First-principles data

## CH3 adsorbed on the (10-15) surface of Ru precovered with 1.2 chd per nm², 1.69 nm² cell, chd: 1,3-cyclohexadiene
rev-vdW-DF2 results
shortest bond from adsorbate C to surface Ru: 2.15 Å
shortest bond from adsorbate H to surface Ru: 1.99 Å
longest C-H bond length within the adsorbate: 1.15 Å